Al2O3 (R3m), biaxially strained by +1.5% in the (0001) plane by N12-SX => calculated energy gap 6.28 eV; vs expt.: unstrained Al2O3 (phase not stated): band gap = 9.0 eV (approximate)
TiNiGe (Pnma) by HISS => calculated energy gap 0.00 eV
HfZr2 (P-62m) by hybrid DFT (HSE06) => calculated energy gap 0.00 eV; vs expt.: HfZr2 (phase not stated): band gap = 0 eV (a metal, no gap)
SnGe2SiO8 (P-4) by PBE0 => calculated energy gap 5.97 eV
Be3ZnSeTe3 (Pm), +2% biaxial strain in the (100) plane by HISS+SOC => calculated energy gap 2.32 eV
TaAlSi (P3_212) by N12 => calculated energy gap 0.00 eV
GeSn6C (P3m1) by HSE03 => calculated energy gap 0.00 eV
TaAs (P-62m) by hybrid DFT (HSE06) => calculated energy gap 0.00 eV
Pd2PtSn (P4/mmm), biaxially strained by -3% in the (001) plane by rVV10 => calculated energy gap 0.00 eV
RbAgSb2S4 (C2) by hybrid DFT (HSE06) => calculated energy gap 1.97 eV
TlPbTeI (R3m) by hybrid DFT (HSE06) => calculated energy gap 1.53 eV
ordered La3As1.5P0.5 (Cm) by hybrid DFT (HSE06) => calculated energy gap 0.00 eV